DFT results

Crystal, Space group, System, Method, DOS near E_F (about ±0.2 eV) [states/eV per atom]
(001)-oriented Sc2SbS surface, Pnma, t_film = 13.1 Å, EV93, 0.881
Zr4RuAlC2, P-6m2, -, DFT (r2SCAN), 0.597